crystal & symmetry & case & theory & density of states N(E) averaged over approximately E$_{F}$ ± 0.4 eV [states/eV per atom] \\
\hline
SnAg$_{4}$Au & #6 & - & r²SCAN & 0.236 \\
Ti$_{5}$O & #15 & neutral vacant titanium site (site 1 of 3), 36 atoms per supercell & SG4 & 0.955 \\